First-principles data

hybrid DFT (HSE06) run on (10-10) In2Ti6O surface (No. 164), film 5.1 angstroms in thickness finished: work function φ = 4.04 eV
DFT-PBEsol run on ordered MgTe0.25S0.75 (No. 38) finished: average volume per atom = 25.8 Å3/atom
DFT-PBEsol run on SnPbCd2K4 (No. 38) finished: Hill shear modulus = 8.61 GPa, Hill-averaged Young's modulus = 21.62 GPa, maximum phonon frequency at Γ (simulation cell) = 177.9 cm-1, polycrystalline Poisson's ratio ν (Hill average) = 0.255, longitudinal wave speed c_L in a polycrystal = 2.568 km/s, speed of sound (shear waves, polycrystal) = 1.472 km/s
DFT-PBEsol run on AgLa2Si2 (No. 12) finished: average volume per atom = 23.4 Å3/atom
hybrid DFT (HSE06) run on B5PAs2Sb2 (Imm2) finished: calculated maximum gap around the Fermi energy = 1.010 eV, calculated occupied-unoccupied gap = 1.010 eV
HISS run on (010) CuAgGeSe3 surface (No. 9), film 6.0 angstroms in thickness finished: calculated VBM–CBM gap = 0.45 eV
DFT-PBEsol run on Sn4SbP2 (No. 166) finished: average volume per atom = 24.5 Å3/atom
hybrid DFT (HSE06) run on Rh2B, (001) surface slab, ca. 8 Å thick, outermost rhodium exchanged for ruthenium finished: work function φ = 5.07 eV
r²SCAN+SOC run on AcLi2NaP2 (No. 164), Sr on the Ac site, 11.1% Sr-doped finished: calculated maximum gap around the Fermi energy = 1.267 eV, calculated occupied-unoccupied gap = 0.000 eV
DFT (r2SCAN) run on (001) MgH2OCl2 surface (No. 62), film 16.9 angstroms in thickness finished: VBM depth below vacuum = 5.96 eV
r²SCAN+D3(BJ) run on H6AlO4I (C2/c), Hg substituting for Al, 1 in 4 finished: substitutional energy = 9.55 eV
vdW-DF2 run on AgNiSr3 (No. 2) finished: average DOS within approximately ±0.4 eV of the Fermi level = 0.864 states/eV per atom